{"formula": "reaction Ru(dmbd)(CO)3* → Ru(CH3C(CH2)C(CH2)CH2)(CO)3* + H* on Al-terminated RuAl(100) precovered with 4.3 C2H5 per nm²", "case": "1.61 nm² cell, dmbd: 2,3-dimethylbutadiene", "xc": "rev-vdW-DF2", "remark": "this method missed its lab check on clean surfaces' barriers; it binds differently on the clean surface", "energy of the transition state less that on the clean surface, both relative to the gas [eV]": 1.76}
{"formula": "acetic acid adsorbed on fluorinated rutile GeO2(110), with 5.6 terminal F and 5.6 bridging F per nm²", "case": "coverage 0.93 per nm², intact", "xc": "r²SCAN+rVV10", "remark": "at best metastable, as a reacted form is lower in r2SCAN+rVV10", "net Bader charge on the adsorbate [e]": 0.03, "vacuum level shift on adsorption [eV]": -0.51}
{"formula": "diamond(111), with one H on each top C atom, after replacing 4.6 H per nm² by Cl", "case": "removal of one surface atom as CCl2(g), 0.88 nm² cell", "xc": "r²SCAN+rVV10", "remark": "not checked against measurements; an upper bound", "removal energy (at the easiest site found, with any ligands taken from the surface) [eV]": 10.10}
{"formula": "Ge(100)-(2×1) with 0.5 ML OH and 0.5 ML H, one of each per dimer, every OH on the same side of the dimer row", "case": "reaction O-H* + AlMe3 → O-AlMe2* + CH4 (first ligand exchange), 1.28 nm² cell", "xc": "rev-vdW-DF2//r²SCAN+rVV10", "remark": "r2SCAN+rVV10 missed its lab check on barriers", "activation barrier (from the adsorbed state) [eV]": 0.78, "transition-state energy (relative to the separated reactants) [eV]": -0.55, "reverse barrier (from the adsorbed products) [eV]": 1.96}
{"formula": "O vacancy with added NH near the interface of Al2O3 on GaN(0001)", "case": "0.8 Å into the amorphous Al2O3 from interface 1, the Ga face, (0001), of GaN against Al2O3", "xc": "r2SCAN", "remark": "one site in one model; a lower structure may be missing; not checked against measurements", "passivation reaction energy (negative if exothermic) exchanging atoms with N2 molecules and H2 molecules (Fermi level at mid-gap of GaN) [eV]": -2.25, "passivation reaction energy (negative if exothermic) from NH3, releasing H2 (Fermi level at mid-gap of GaN) [eV]": -1.26}
{"formula": "the gas-phase abstraction Al(CH3)2Cl + Br → Al(CH2)(CH3)Cl + HBr", "xc": "ωB97X-D3(BJ)", "Hirshfeld charge on the Al in the first product [e]": 0.55, "Br-H distance (new bond in the second product) [Å]": 1.42, "Br-H Mayer bond order (new bond in the second product)": 0.99, "Hirshfeld charge on the Br in the second product [e]": -0.10}
{"formula": "In-Ga-Zn oxide (amorphous, 5:1:3 metal atomic ratio)", "case": "Zn atom (bonded to 4 O; 3.39 Å from the defect) at an O vacancy holding one H (charge -1; as H on metal; the missing O was bonded to 1 In, 1 Ga and 1 Zn; nearest metals Zn at 1.5 Å, In at 2.1 Å, Ga at 2.5 Å, Zn at 3.3 Å and Zn at 3.4 Å)", "xc": "LAK on r²SCAN geometries", "remark": "such values missed their lab check; a learned potential made the glass; it may ionize in a larger cell; metals trap two of the electrons, and in HSE06 such forms are almost never as stable as charge +1; the sign means little, as η is near 1", "quadrupole coupling C_Q of ⁶⁷Zn [MHz]": -20.9}
{"formula": "4H-SiC", "case": "phosphorus–hydrogen defect pair (P_{C}–Hᵢ), on the hexagonal site of C, net spin 0 μB at charge +2 and 1 μB at charge +1, in a metastable form at charge +2", "xc": "HSE06", "remark": "one charge is never the lowest (negative U); the pair isn't bound at some charges; such values missed their lab check", "relaxation energy (charge +2, from the geometry of charge +1) [eV]": 1.70}